{"compound": "In2AlS4", "space_group": "I-4", "method": "PET-MAD-S 1.6 (machine-learned potential)", "elastic constant C11 [GPa]": 50.85, "elastic constant C12 [GPa]": 24.34, "elastic constant C13 [GPa]": 26.51, "elastic constant C33 [GPa]": 23.93, "elastic constant C44 [GPa]": 20.06}
{"compound": "Pd7Al", "space_group": "Fm-3m", "method": "GFN1-xTB (tight binding)", "lowest optical phonon at the zone centre (negative if imaginary) [cm⁻¹]": 65.83}